According to GGA-PBEsol, Y₆SbTe₃S₂ (010) (C2/m, monoclinic) (thickness t = 6.2 Å) has a surface formation energy of 1.02 J/m^2.